PBEsol+D3(BJ) gives RbCd2Hg2As3 [P-4m2] (remark: doubtful: it includes the strain energy of another functional's geometry) an energy of mixing from RbHg4As3 and RbCd4As3 in the P4/mmm structure of 51.85 meV/atom.
MACE-MPA-0 (machine-learned potential) gives orthorhombic rubidium cadmium mercury arsenide RbCd3HgAs3 [Pmm2] (remark: doubtful: the cell and its end members may not have kept one structure) an energy of mixing from RbHg4As3 and RbCd4As3 in the P4/mmm structure of 4.645 meV/atom.